DFT results

formula; symmetry; case; method; remark; result; expt.
HfZr₄C₂N₃; I4mm, No. 107; titanium atom occupying a zirconium lattice site (Ti(Zr)) (site 3 of 4), 1 out of 20; PBEsol; -; DOS within ~0.4 eV of E_F 0.267 states/eV per atom; -
TiNbCN; P6̄m2, No. 187; phosphorus atom occupying a carbon lattice site (P(C)) (next to 5 Nb), x_P = 16.7%; HISS; -; DOS within ~0.4 eV of E_F 0.316 states/eV per atom; -
Cu₂GeS₃; Imm2, No. 44; platinum atom occupying a germanium lattice site (Pt(Ge)), 1 out of 5; r2SCAN; -; DOS within ~0.4 eV of E_F 0.250 states/eV per atom; -
Y5AgCu2; I4/mcm; neutral C interstitial, 32-atom cell; PBEsol; -; DOS within ~0.4 eV of E_F 1.100 states/eV per atom; -
VIr3; Pm-3m; In substituting for Ir, 1 in 24; r2SCAN; -; DOS within ~0.4 eV of E_F 0.640 states/eV per atom; -
MnB; Cmcm; -; LDA; -; "DOS within ~0.4 eV of E_F 0.765 states/eV per atom; degree of spin polarisation around E_F 28.74 %; largest single-site spin moment (m_max) 1.519 μ_B"; -
CrIr₂Rh; Ama2, No. 40; palladium atom occupying a rhodium lattice site (Pd(Rh)), 1 out of 8; PBEsol; -; "DOS within ~0.4 eV of E_F 0.914 states/eV per atom; degree of spin polarisation around E_F 17.72 %; total spin moment m_s of the cell 3.338 μ_B; largest single-site spin moment (m_max) 0.754 μ_B"; -
Ti₆Cu₅Al; P4mm, No. 99; -; N12; -; DOS within ~0.4 eV of E_F 0.661 states/eV per atom; -
Mo₂Ga₂C; P6₃/mmc, No. 194; iridium atom occupying a molybdenum lattice site (Ir(Mo)), 1 out of 16; PBEsol; -; DOS within ~0.4 eV of E_F 0.411 states/eV per atom; -
V₃B₃C; Cmcm, No. 63; -; r2SCAN; -; DOS within ~0.4 eV of E_F 0.397 states/eV per atom; -
TiMnRuAl; F4̄3m, No. 216; -; r2SCAN; doubtful; "DOS within ~0.4 eV of E_F 0.802 states/eV per atom; degree of spin polarisation around E_F -29.47 %; largest single-site spin moment (m_max) 3.568 μ_B"; -
Pt₅Pd₂Zn; Pbam, No. 55; manganese atom occupying a platinum lattice site (Mn(Pt)) (site 3 of 3), x_Mn = 5%; HSE06; doubtful: the cells may be in different spin or electronic states, so their differences needn't come from the stated change; DOS within ~0.4 eV of E_F 0.589 states/eV per atom; -
Nb2TiMoC4; I-4m2; -; OFR2; -; DOS within ~0.4 eV of E_F 0.429 states/eV per atom; -
Y₄ScS₅; I4/mmm, No. 139; neutral vacant sulfur site (Va(S)) (next to 1 Sc and 5 Y), supercell of 50 atoms; HISS; -; DOS within ~0.4 eV of E_F 0.393 states/eV per atom; -
La₂NiN₂; I4/mmm, No. 139; -; rev-vdW-DF2+U; doubtful: the average over energy may be far from the value at the Fermi level itself, and can even change the other way; DOS within ~0.4 eV of E_F 0.249 states/eV per atom; -
Ir₇In; Fm3̄m, No. 225; neutral vacant iridium site (Va(Ir)) (next to 12 Ir), supercell of 32 atoms; vdW-DF-cx; -; DOS within ~0.4 eV of E_F 0.819 states/eV per atom; -
PtNi₇Ge₈; Cm, No. 8; silver atom occupying a nickel lattice site (Ag(Ni)) (site 4 of 5), 1 out of 14; r2SCAN+rVV10; -; DOS within ~0.4 eV of E_F 0.320 states/eV per atom; -
CoPtSe₄; -; ultrathin sheet; r2SCAN; -; DOS within ~0.4 eV of E_F 0.736 states/eV per atom; -
Hf₆PtBi; Pm3̄, No. 200; neutral vacant platinum site (Va(Pt)), supercell of 32 atoms; MS1; -; DOS within ~0.4 eV of E_F 0.875 states/eV per atom; -
MgSc₃Ir₂; P4/mmm, No. 123; cadmium atom occupying a magnesium lattice site (Cd(Mg)), 1 out of 4; LDA; -; DOS within ~0.4 eV of E_F 0.624 states/eV per atom; -
Mg14InBi; P-6m2; -; SCAN+rVV10; -; DOS within ~0.4 eV of E_F 0.402 states/eV per atom; -
CaLa2Zn; P4mm; -; r2SCAN+D3(BJ)-ATM+SOC; -; DOS within ~0.4 eV of E_F 1.126 states/eV per atom; -
corundum-type V₂O₃; R3̄c, No. 167; -; r2SCAN+D3(BJ)-ATM; -; "DOS within ~0.4 eV of E_F 0.471 states/eV per atom; degree of spin polarisation around E_F 99.20 %; largest single-site spin moment (m_max) 1.659 μ_B"; ordered moment 1.2 μB (for V)
Ti₂ZnSn; P4/mmm, No. 123; -; LDA; -; DOS within ~0.4 eV of E_F 0.828 states/eV per atom; -